First-principles data

Formula  Symmetry  Functional  Result
huanghoite-(Ce) (BaCe(CO<sub>3</sub>)<sub>2</sub>F)  -  r2SCAN+U  other spins edge below the valence band top 1.83 eV; other spins edge above the conduction band bottom 0.89 eV
NiZnSb  F-43m  DFT (r2SCAN)  elastic constant (C11) 159 GPa; elastic constant (C12) 88.8 GPa; elastic constant (C44) 45.9 GPa
hexagonal HfAu<sub>6</sub>Zn<sub>6</sub>  P6/mmm  DFT (r2SCAN)  plasma frequency 3.90 eV; rms Fermi velocity 6.65 ×10⁵ m/s; resistivity times mean free path 24.4 ×10⁻¹⁶ Ω m²; lowest plasma frequency 3.38 eV; highest plasma frequency 4.77 eV; resistivity times mean free path along best axis 16.7 ×10⁻¹⁶ Ω m²
orthorhombic Y<sub>2</sub>NiAu<sub>3</sub>  Pmm2  DFT (r2SCAN)  mean Bader basin volume (Y) 15.2 Å³; mean Bader basin volume (Ni) 17.2 Å³; mean Bader basin volume (Au) 25.8 Å³
cubic K<sub>2</sub>TeBr<sub>6</sub>  -  r2SCAN+rVV10  electron density of states mass 0.95 m_e; effective density of conduction states at 300 K 2.3e+19 per cm³; distance to the next conduction band 1.25 eV; hole mass 1.5 m_e; hole density of states mass 7.4 m_e; effective density of valence states at 300 K 5.1e+20 per cm³
tetragonal Ti<sub>2</sub>CoPd  P4/mmm  DFT (r2SCAN)  states at the Fermi level 0.98 per eV per atom
Sr4Ca4Mn7TiO24  Cm  r2SCAN+U  electrons per atom (filled shells, Mn 3d) 4.8; band centre from the valence band top (filled shells, Mn 3d) -4.20 eV; electrons per atom (filled shells, Ti 3d) 2.0; band centre from the valence band top (filled shells, Ti 3d) -3.53 eV; electrons per atom (filled shells, O 2p) 5.1; band centre from the valence band top (filled shells, O 2p) -2.44 eV
tetragonal Pd<sub>9</sub>AlSn<sub>2</sub>  P4/mmm  DFT (r2SCAN)  plasma frequency 3.48 eV; rms Fermi velocity 3.36 ×10⁵ m/s; resistivity times mean free path 16.0 ×10⁻¹⁶ Ω m²; lowest plasma frequency 3.29 eV; highest plasma frequency 3.57 eV; resistivity times mean free path along best axis 15.8 ×10⁻¹⁶ Ω m²